Within r2SCAN+rVV10, the reaction Al-O + HCl → Al-Cl + H-O of one molecule with one Al-O bond in Al3O3N in non-crystalline form (one typical site, r(Al–O) = 1.76 Å, CN of attacked Al = 2 O + 2 N, CN of leaving O = 3 Al, θ(Al–O–Al) = 93°, 137° from the reacting bond) (remark: a learned potential made the glass) is found to have a ΔZPE of the pre-reaction complex (vs. free molecule + bare glass) of 0.11 eV.

the reaction Al(Me-amd)Cl2* → Al(Me-amd)Cl* + Cl* on Al-terminated NiAl(100) (Me-amd: N,N'-dimethylacetamidinate) was studied in rev-vdW-DF2, where its Al-Cl separation at the saddle point for the dissociating bond equals 3.51 angstrom, its abs(ν_imag) at the TS, rigid slab equals 70 1/cm, its net QTAIM charge on the adsorbate in the transition state equals -3.12 e and its ZPVE correction to the forward barrier height equals -0.03 eV.

Co(CO)3(NO) adsorbed on Al/Co-terminated CoAl(110) precovered with 4.4 H per nm² (0.91 nm² cell) was studied in rev-vdW-DF2, where its net adsorbate charge (Bader partitioning of the electron density) equals -2.08 e, its adsorption-induced work function shift Δφ equals 0.56 eV and its highest adsorbate normal-mode frequency (harmonic approximation) equals 2047 1/cm.

A Cl atom (bonded to 2 Cu of the surface) of the adsorbed product of the step MoO2Cl2 → MoO2Cl* + Cl* on bare Cu(110) slab (coverage 0.93 × 10¹⁴ cm⁻²) was studied in PBEsol ΔSCF on r2SCAN+rVV10 geometries (remark: its lab check passed, but had no case like this; not fully relaxed in its magnetic state; the product may have lower forms), where its Cl 2p3/2 BE (vs. EF, one-point calibration to experiment) equals 198.12 eV.

Nitrogen replacing sulfur (N_S) in ordered GeSe0.75S0.25 (space group P-1, no. 2) (atomically ordered alloy) was studied in r2SCAN+rVV10, where its nearest-neighbour distance dNN of N (neighbour: Ge), charge 0 equals 1.87 angstrom and its N displacement from the ideal lattice site, charge state 0 equals 0.44 angstrom.

Within transition-state theory on r2SCAN+rVV10, the etch step (*NH)SiF3 + H2O(g) → *NH2 + SiF3(OH)(g) (H2O breaking the last Si-N back bond) on SiO2(101) surface in the α-cristobalite phase with a silanol number of 4.9 OH/nm² (single silanols) (1.63 nm² surface cell) (remark: this method missed its lab check on barriers; the reference surface relaxed to a lower form) is found to have a base-10 logarithm of the reaction rate in s⁻¹ per unoccupied site, starting from the gaseous reactant at 1 Torr and 25 °C of -9.0, a base-10 logarithm of the reaction rate in s⁻¹ per unoccupied site, starting from the gaseous reactant at 1 Torr and 250 °C of -4.5 and a base-10 logarithm of the reaction rate in s⁻¹ per unoccupied site, starting from the gaseous reactant at 1 Torr and 600 °C of -2.0.

Within PBEsol + non-self-consistent spin-orbit coupling on rescaled r2SCAN geometries, an isolated [2-1-10] nanowire with a diameter of 0.49 nm, made of Pd2Al3 (space group P-3m1, no. 164) (periodic Al3Pd2 cell of 5 atoms, current parallel to the wire, at 300 K) (remark: not checked against measurements; partly reconstructed from the ideal cut) is found to have a Sharvin conductance at a Fermi-level offset of -0.2 eV of 2.94 G₀, a Sharvin conductance at a Fermi-level offset of -0.1 eV of 3.00 G₀, a Sharvin conductance at a Fermi-level offset of +0.1 eV of 2.99 G₀ and a Sharvin conductance at a Fermi-level offset of +0.2 eV of 2.91 G₀.

Within r2SCAN, oxygen replacing arsenic (O_As) in AlAs (charge +1, C3v symmetry, local vibrational mode: the 3rd highest of 5, mostly of atoms other than the defect's O, degenerate, in a phonon gap) (remark: its lab check passed, but had no case like this; the structure may be metastable in r2SCAN) is found to have a harmonic frequency ω of 313 1/cm and an ω_harm (64-site cell, 1 k-point) of 312 1/cm.

the reaction Ni(tmeda)Cl* → Ni(tmeda)* + Cl* on Ni(111) (tmeda: tetramethylethylenediamine) was studied in harmonic transition-state theory on rev-vdW-DF2 (remark: this method missed its lab check on barriers), where its log10 k_fwd (s⁻¹) at 200 °C equals 12.0, its log10 k_fwd (s⁻¹) at 300 °C equals 12.1, its log10 k_fwd (s⁻¹) at 400 °C equals 12.1 and its log₁₀(k_−1/s⁻¹), reverse step, per site with θ = 1 for each reacting adsorbate, T = 300 °C equals 10.3.

An O atom (bonded to 3 Ga at 1.87 to 1.97 Å) in amorphous In-Ga-O with In:Ga = 1:5 (melt-quench model no. 7, without defects) was studied in HSE06 on r2SCAN geometries (remark: such values missed their lab check; a learned potential made the glass), where its C_Q (e²qQ/h) of ¹⁷O equals 4.65 MHz.

Within r2SCAN, an O atom (bonded to 2 In and 1 Ga; 2.66 Å from the defect) at interstitial H (charge -1; as H on metal; nearest metals Zn at 1.6 Å, In at 2.4 Å, Ga at 2.9 Å, In at 3.0 Å and In at 3.0 Å) in amorphous In-Ga-Zn oxide (In:Ga:Zn = 4:1:1) (remark: not checked against measurements; a learned potential made the glass; usually not the lowest form at this charge; without the cell's charged background, about 0.2 eV higher per unit of positive charge; with the core hole its sign may differ) is found to have an initial-state O 1s core-level shift (CLS) from the mean O binding energy in the defect-free film of -0.25 eV and a defect-induced initial-state shift in the O 1s binding energy of the same atom of -0.16 eV.

Within HSE06 on r2SCAN geometries, an O atom (bonded to 1 In and 2 Ga; 3.94 Å from the defect) at an O vacancy with one H 6.0 Å away (charge -1; as H on metal; the missing O was bonded to 1 In and 2 Ga; the metals nearest to the vacant site are In at 2.0 Å, Zn at 2.3 Å, Ga at 2.5 Å, Ga at 3.0 Å and In at 3.1 Å) in amorphous phase of In-Ga-Zn-O with 2:3:1 cation stoichiometry (remark: such values missed their lab check; a learned potential made the glass; it may ionize in a larger cell; metals trap two of the electrons, and in HSE06 such forms are almost never as stable as charge +1) is found to have a C_Q (e²qQ/h) of ¹⁷O of 5.80 MHz.

Within r2SCAN+rVV10 on rescaled rev-vdW-DF2 geometries, out-diffusion of fluorine at the Al-terminated (001) surface of θ-CuAl2 (initial state: most stable subsurface site down to 2.15 Å, final state: most stable surface site, 1.4 F atoms nm⁻²) (remark: not checked against measurements) is found to have an overall activation barrier Ea (not ZPE-corrected) of 0.88 eV.

Within LAK + Landauer transport, Co-for-Ni substitution at the (101) twin boundary of MnP-structure NiSi (solute coverage 1.98 atoms/nm²) (remark: the same calculation in r2SCAN missed its lab check on pure metals' clean boundaries; a lower structure may exist; the solute hardly binds there; the solute's site lies off the boundary plane; may not be converged) is found to have a segregation-induced change in GB specific resistance of 0.4 fΩ m², an area-specific resistance of 2.15 fΩ m², a mean electron reflection probability of 57.1 % and a G/A (Landauer) of 0.2654 ×10¹⁵ S/m².

Within transition-state theory with Eckart tunneling on PW6B95-D3(BJ)//ωB97X-D3(BJ) (ωB97X-V for some structures), gas-phase ligand exchange between WH(O)Cl3 and AlH3 to form WH2(O)Cl2 and AlH2Cl (remark: not checked against measurements; overstated, as the saddle lies below the reactants) is found to have a log10 of the high-pressure-limit rate constant (cm³ molecule⁻¹ s⁻¹) at 100 °C of -11.3, a log10 of the high-pressure-limit rate constant (cm³ molecule⁻¹ s⁻¹) at 200 °C of -11.6, a log10 of the high-pressure-limit rate constant (cm³ molecule⁻¹ s⁻¹) at 300 °C of -11.8 and a log10 of the high-pressure-limit rate constant (cm³ molecule⁻¹ s⁻¹) at 400 °C of -11.9.

a bilayer of GaSe-type Ga2SSe (S-Ga-Ga-Se from the bottom) on H-MoTe2 in AbA AccA stacking (bottom-up stacking notation, uppercase anions, strained into a commensurate 1×1 cell) was studied in r2SCAN+rVV10 (remark: not checked against measurements), where its energy relative to AbA BaaB stacking equals 71.94 meV per unit cell, its distance from the top atomic plane of the lower layer to the bottom atomic plane of the upper layer equals 4.030 angstrom and its change in electrostatic potential from the bottom vacuum to the top vacuum equals 241.3 mV.